DFT results

When the lanthanum rhodium antimonide LaRhSb in I41md is calculated with r2SCAN+rVV10, the absorption of a small sphere in water (400 to 700 nm) is 19 μm²/μm³ and the absorption of a small sphere in water (700 to 1350 nm) is 5.1 μm²/μm³.

When K2EuWO4(PO4) in Ibca is calculated with r2SCAN shifted to the HSE06 gap, the onset of direct absorption at 1 per μm is 3.55 eV, the theoretical onset above band gap is 0.01 eV, the onset of direct absorption at 10 per μm is 3.75 eV, the direct absorption at 589 nm is 0.00 per μm and the efficiency of an ideal solar cell 0.5 μm thick by direct absorption is 1.0 %.

When C8H10N4O5 in P-1 is calculated with r2SCAN+rVV10, the elastic constant (C44) is 5.7 GPa, the elastic constant (C55) is 7.6 GPa, the elastic constant (C66) is 9.3 GPa, the elastic constant (C14) is 0.1 GPa, the elastic constant (C15) is 1.6 GPa and the elastic constant (C16) is -1.0 GPa.

We ran r2SCAN on WCr5 intermetallic in Cmmm and found that its energy of formation is 0.10 eV/atom.